## bare monoclinic HfO2(001), etch step CF4(g) → CF3 (on 1 Hf and 1 O) + F (on 2 Hf) (CF4 breaking its C-F bond), 1.06 nm² cell
r2SCAN+rVV10 results
remark: the surface is metastable, as it has a lower form
Bader charge of the reacting Hf atom at the transition state: 2.71 e
Bader charge of the reacting O atom at the transition state: -1.25 e
Bader charge of the reacting C atom at the transition state: 2.53 e
Bader charge of the reacting F atom at the transition state: -0.72 e

## amorphous InGaZnO4 with 6.9 OH per nm², reaction O-H* + O-AlCl2* → (O)2AlCl* + HCl (later ligand exchange; following O-H* + AlCl3 → O-AlCl2* + HCl; the grafted Al is bonded to one O and one OH of the surface), 1.16 nm² cell
r2SCAN+rVV10 results
remark: one patch of a glass that a learned potential made; the saddle covers only part of the step
zero-point energy correction to the activation energy: -0.01 eV

## the reaction cyclo[C(C)CCHCHCH]* → CCHCHCHCC* on Ru(0001)
harmonic transition-state theory on optB88-vdW//rev-vdW-DF2 results
remark: the same calculation in rev-vdW-DF2 missed its lab check on barriers
log10 of the forward rate coefficient in s⁻¹ at 200 °C: 6.8
log10 of the forward rate coefficient in s⁻¹ at 300 °C: 8.1
log10 of the forward rate coefficient in s⁻¹ at 400 °C: 9.0
log10 of the reverse rate coefficient in s⁻¹ at 300 °C: 4.0

## CuAl in C2/m, point defect Ti(Cu), Cu sublattice 4i, first neighbor Al, first-neighbor distance 2.38 Å, cell choice β = 125°
RPBE + defect scattering theory results
remark: not checked against measurements
orientationally averaged specific residual resistivity (dilute limit): 34.9 μΩ cm per at.%

## gaseous ZrOF⁻, singlet, anion of: fluorooxozirconium
PBE0-D3(BJ)//ωB97X-D3(BJ) results
E(triplet) − E(singlet): 0.30 eV

## amorphous SiO2 with 2.1 OSiMe3 and 2.1 OH per nm², O atom (in O4Ru; bonded to Ru; one of 2 alike) of reacted RuO4 (turned into CH3O4Ru (with CH3 from the slab, on Si)), surface coverage 0.69 nm⁻²
r2SCAN+rVV10 results
remark: one small patch, and a learned potential made the glass; the surface is metastable, as it has a lower form; other products may be lower
length of the O–Ru bond: 1.68 Å
z coordinate relative to the highest non-hydrogen atom of the slab without adsorbate: -0.2 Å

## Si–O bond cleavage in Si(OH)F2-OSiH3 (a cluster model of SiO2) by F⁻ in aqueous solution, 1 further explicit water, etchant at 1 mol/L, associative path
LC-ωPBE-D3(BJ)/SMD//B3LYP-D4 results
remark: this method missed its lab check; with so few waters the separated reactants lie too high, so the etchant seems too reactive
ΔGRC relative to isolated reactants (T = 25 °C): -20.2 kJ mol⁻¹
Gibbs energy of activation Δ‡G for TS1 measured from the isolated reactants (formation of the Si-F bond, 25 °C): -1.7 kJ mol⁻¹
ΔG of the adduct intermediate with respect to the separate reactants at 25 °C: -48.6 kJ mol⁻¹
G(TS2) − G(separated reactants) for Si–O bond breaking with H transfer at 25 °C: 35.9 kJ mol⁻¹
ΔG(separated reactants → product complex) at 25 °C: -39.0 kJ mol⁻¹

## the reaction Co(acac)3* → Co(CH3C(O)CHC(CH2)O)(acac)2* + H* on Al/Co-terminated CoAl(110), acac: acetylacetonate
harmonic transition-state theory on RPBE//rev-vdW-DF2 results
log10 of the reaction probability per gas-surface collision at 300 °C: -24.1

## tetragonal P42/nmc ZrO2 with Ce substituting 12.5% of the cations, epitaxially strained to the (001) plane of the polar phase at 0% biaxial strain, in its own lowest-energy orientation, single Zr28Ce4O64 SQS
r2SCAN+rVV10 results
volume/cation: 34.72 Å^3
mean in-plane stress (tensile positive): 1.6 GPa

## neutral N atom interacting with a neutral Ni atom in vacuum, state: lowest found, ratio: interaction energy / unscreened nuclear repulsion energy
scalar-relativistic r2SCAN results
remark: not checked against measurements
screening function at r = 0.9 Å: 0.0105
screening function at r = 1 Å: 0.00623
screening function at r = 1.1 Å: 0.00323
screening function at r = 1.2 Å: 0.00117
screening function at r = 1.3 Å: -0.000183
screening function at r = 1.4 Å: -0.000997

## WF2(NH2)⁺ → WF(NH2)⁺ + F (gas phase)
ωB97M-V//ωB97X-D3(BJ) results
remark: not checked against measurements; a ground state's spin is unsure
energy of dissociation at 0 K: 5.46 eV

## borophosphosilicate glass with a 3:2:14 molar ratio of boron to phosphorus to silicon (model composition Si28B6P4O75), reaction Si-O + H2 → Si-H + H-O of one molecule with one Si-O bond, once the molecule has reacted with one 1.6 Å bond between the attacked Si (bonded to 4 O) and the leaving O (bonded to 2 Si, bond angle 149°), selected for its low transition state
r2SCAN+rVV10 results
remark: the glass is a bond-switching model
Bader charge on the attacked Si atom: 3.10 e
atoms-in-molecules (AIM) net charge of the leaving oxygen: -1.52 e
Bader charge on the attacking H atom of the molecule: -0.63 e
Bader charge q(H) of the transferred atom: 0.71 e

## bare bixbyite In2O3(111), reaction MoO2Cl2 → MoO2Cl* + Cl* (dissociative adsorption), in-plane supercell area 1.78 nm²
HSE06-D3(BJ)//r2SCAN+rVV10 results
remark: not checked against measurements
precursor-state adsorption energy before reaction (negative = bound): -2.06 eV
E_rxn (product vs. separated reactants): -2.92 eV
energy of the product at the best site found, relative to the separated reactants: -3.37 eV

## bare Cu(111), reaction SiMe(NMe2)3 → C7H20N3Si* + H* (by C-H scission; SiMe(NMe2)3 = tris(dimethylamino)(methyl)silane), 0.88 nm² cell, gas at 10 Pa
transition-state theory on rev-vdW-DF2//r2SCAN+rVV10 results
remark: this method missed its lab check on sticking probabilities; assumes that the H is carried off
log10 of the net rate per site in s⁻¹ at 150 °C, ignoring competing reactions: -2.5
log10 of the net rate per site in s⁻¹ at 250 °C, ignoring competing reactions: -2.4
log10 of the net rate per site in s⁻¹ at 350 °C, ignoring competing reactions: -2.2
log10 of the net rate per site in s⁻¹ at 450 °C, ignoring competing reactions: -2.1

## amorphous indium gallium zinc oxide with an atomic ratio of In:Ga:Zn = 1:1:2, O atom (bonded to 2 In and 2 Zn; 3.26 Å from the defect) at interstitial H (charge -1; as H on metal; nearest metals Ga at 1.6 Å, Zn at 1.9 Å, Zn at 2.3 Å, In at 3.0 Å and Zn at 3.2 Å)
HSE06 on r2SCAN geometries results
remark: such values missed their lab check; a learned potential made the glass; usually not the lowest form at this charge; includes a lasting rearrangement of the glass
¹⁷O quadrupolar coupling constant C_Q: 2.58 MHz

## polar o-phase (Pca21) ZrO2 (111) film with 5 layers of metal ions and vacuum on both sides, polar c axis, 46 Å² surface cell with 2 H2O adsorbed per face and 1 H⁺ moved from the P+ face to the P− face
r2SCAN on r2SCAN+rVV10 geometries results
remark: not checked against measurements
surface energy σ (mean of both faces, relative to the crystal and free H2O at 0 K): 0.31 J/m²
energy measured from the monoclinic (P21/c) bulk and a reservoir of free H2O at 0 K: 139.4 meV per cation
energy of the parent bulk crystal relative to the bulk monoclinic (P21/c) phase: 50.0 meV per cation
cumulative H2O adsorption energy per cell on the initially bare film (negative if energetically favoured): -5.914 eV

## a-In-Zn-O (cation ratio In:Zn = 1:1), O atom (neighbours Zn at 2.16 Å (which has 4 O), Zn at 2.27 Å (4 O), In at 2.30 Å (5 O), In at 2.35 Å (6 O), In at 2.40 Å (6 O)), defect-free, melt-quenched sample 4
r²SCAN results
remark: not checked against measurements; a learned potential made the glass
initial-state O 1s binding energy relative to the average for oxygen in the defect-free film: 0.06 eV

## displacement of H2O from [V(H2O)6]³⁺ by NH3 to form [V(NH3)(H2O)5]³⁺ in aqueous solution
PBE0-D3(BJ)/SMD//B3LYP-D4 with 12 explicit outer waters results
remark: the same calculation in ωB97M-V/SMD missed its lab check; the method's mean absolute error on like measurements is 2.2 log units
log10 of the association constant at 25 °C: 2.7

## a single Mo adatom at a close-packed step of Ta(110)
r2SCAN+rVV10 results
remark: this method missed its lab check on metal adatoms; the program warned about an electronic state; the slab's magnetism may be an artefact
adsorption energy at the base of the step, with respect to an isolated atom (negative means binding): -5.807 eV

## [Al(C6H13NO4)(OH)(H2O)4]2+ in water, octahedral, singlet, ligand bound by 1 carboxyl O, protonated at alcohol O ×2 and amine N; ligand, in any protonation state: bicinate
ωB97M-V/SMD//B3LYP-D4 with no outer waters results
IAO charge on Al: 1.48 e
intrinsic atomic orbital charge on the bicinate ligand: 0.48 e
mean IAO partial charge on the H₂O ligands: 0.17 e
IAO partial charge of the OH ligand: -0.64 e
IAO partial charge of the most positively charged hydrogen atom: 0.450 e

## gaseous GaMe2(NEt2), name: (diethylamido)dimethylgallium
ωB97X-D3(BJ) results
distance from central Ga to ligand C: 1.966 Å
interatomic distance d(Ga-N): 1.830 Å
angle between two Ga–C bonds: 127 degrees
angle between the Ga–C and Ga–N bonds: 116 degrees

## elementary step Ti(cyclo[CCHCHCHCHCH])(C6H6)* → Ti(C6H6)* + cyclo[CCHCHCHCHCH]* over Al3Ti(110) with Al termination
harmonic transition-state theory on optB88-vdW//rev-vdW-DF2 results
remark: the same calculation in rev-vdW-DF2 missed its lab check on barriers
log10 of the forward rate coefficient in s⁻¹ at 200 °C: 11.5
log10 of the forward rate coefficient in s⁻¹ at 300 °C: 11.7
log10 of the forward rate coefficient in s⁻¹ at 400 °C: 11.9
log10 of the site-normalized backward rate constant in s⁻¹ at unit coverages, 300 °C: 8.5

## initially bare wurtzite ZnO(10-10), after adsorbing 4.5 HBr per nm², removal of one surface atom as ZnBr2(g), 1.34 nm² cell
rev-vdW-DF2//r2SCAN+rVV10 results
remark: not checked against measurements; an upper bound
removal energy of the most easily removed site found, with surface species providing any ligands: 3.14 eV

## an isolated pair of neutral Ge and Ag atoms, lowest electronic state found, head-on collision, by centre-of-mass energy
scalar-relativistic MP2 results
remark: not checked against measurements
distance of closest approach at 1 eV: 1.846 Å
distance of closest approach at 3 eV: 1.747 Å
distance of closest approach at 10 eV: 1.569 Å
distance of closest approach at 30 eV: 1.358 Å
distance of closest approach at 100 eV: 1.108 Å
distance of closest approach at 300 eV: 0.877 Å

## (0001) Al0.25Ga0.75N capped with Al2O3, O atom (bonded to 3 Al at 1.72 to 1.93 Å; 3.0 Å from the defect's centre; 5.4 Å into the amorphous Al2O3 from the interface at the Ga face (0001) of Al0.25Ga0.75N) at an O vacancy (charge +2; 4.8 Å into the amorphous Al2O3 from the interface at the Ga face (0001) of Al0.25Ga0.75N) in a stack
HSE06 ΔSCF results
remark: atoms' shifts narrowly missed their lab check; one small model of the interface; the glass has partly ordered; includes a wider rearrangement of the stack
O 1s binding energy shift relative to the average inside the defect-free amorphous Al2O3: 1.74 eV

## Si-rich a-SiN:H with 13 at.% H (Si52N56H16 model), reaction Si-N + H2 → Si-H + H-N of one molecule with one Si-N bond, at one 1.79 Å bond selected for its low-energy transition state, attacked Si coordinated to 2 N and 2 Si, leaving N to 3 Si at 112° and 115° to that bond
r2SCAN+rVV10 results
remark: this method missed its lab check on reaction energies; the glass is a bond-switching model; the attacked bond doesn't fully break
free energy change of the reaction at 25 °C with every gaseous species at 1 bar: 1.22 eV
free energy change of the reaction at 400 °C with every gaseous species at 1 bar: 1.73 eV
free energy change of the reaction at 900 °C with every gaseous species at 1 bar: 2.41 eV

## F- and NH-containing amorphous Si3N4 after atomic rearrangement, recoil ejection of SiF from the surface, COM kick to SiF along the outward normal, E_recoil = 16.52 eV, 3 Si-N bonds to slab, group's Si at depth 1.49 Å from topmost atom, A_cell = 1.16 nm², T = 0 K, one run
r2SCAN molecular dynamics results
remark: a learned potential made the glass
potential energy change at 6.61 fs: 2.29 eV
potential energy change at 13.58 fs: 6.07 eV
potential energy change at 22.93 fs: 9.49 eV
potential energy change at 33.41 fs: 10.89 eV
potential energy change at 46.91 fs: 11.20 eV
potential energy change at 63.41 fs: 11.71 eV

## ring-opening of surface-bound cyclo[CCHCHCHCHCH] into CHCHCHCHCHC* on the nitrogen/titanium-terminated (100) facet of TiN
harmonic transition-state theory on RPBE//rev-vdW-DF2 results
log10 of the forward rate coefficient in s⁻¹ at 200 °C: -19.1
log10 of the forward rate coefficient in s⁻¹ at 300 °C: -13.7
log10 of the forward rate coefficient in s⁻¹ at 400 °C: -9.9
log10 of the reverse rate coefficient in s⁻¹ at 300 °C: 9.3

## Al3Sc (scandium trialuminide) in Pm-3m, freestanding 1.89-nm-thick (111)-oriented thin film, 8 ML, T = 300 K, I ∥ [1-21]
RPBE on rescaled r2SCAN geometries results
remark: not checked against measurements
width-normalized ballistic conductance: 9.18 G₀/nm
Sharvin conductance per unit cross section GSh/A: 0.372 ×10¹⁵ S/m²
ballistic conductance per unit area normalised by its bulk value: 0.669
bulk-normalized conductivity (CRTA, same τ as bulk): 0.385

## Zn on Hf's site near the interface of amorphous HfO2 on amorphous InGaZn4O7, 1.0 Å into the amorphous HfO2 from interface 1, at a site bonded to 5 O
HSE results
remark: one site in one model; a metastable level; this method missed its lab check
+1/0 trap level above the valence band edge of amorphous HfO2: 0.93 eV
separation between the amorphous HfO2 conduction-band edge and the +1/0 trap level, EC − Et: 4.62 eV
-1/-2 trap level above the valence band edge of amorphous InGaZn4O7: 1.45 eV
separation between the amorphous InGaZn4O7 conduction-band edge and the -1/-2 trap level, EC − Et: 1.02 eV
-1/-2 trap level above the valence band edge of amorphous HfO2: 1.18 eV
separation between the amorphous HfO2 conduction-band edge and the -1/-2 trap level, EC − Et: 4.37 eV

## reaction Rh(cod)(Cp)* + O* → Rh(cyclo[CH2CH2CHCHCH2CHCHCH])(Cp)* + OH* on Rh(111) precovered with 7.6 O per nm², 1.57 nm² cell, cod: 1,5-cyclooctadiene
optB88-vdW//rev-vdW-DF2 results
remark: the same calculation in rev-vdW-DF2 missed its lab check on clean surfaces' barriers; the layer rearranges into a higher form than its reference, and a lower one may exist; the search may have missed a lower arrangement of the layer
energy barrier measured from the isolated adsorbed reactants: 0.77 eV

## TiSi (titanium monosilicide) in Pnma, (011) facet, outer planes as cut: Ti2/Si2/Si2/Ti2 at depths of 0.0/0.8/1.4/2.2 Å, axes: 6.5 × 3.6 × 5.0 Å
r2SCAN+rVV10//rev-vdW-DF2 results
remark: not checked against measurements
surface energy σ: 2.42 J/m²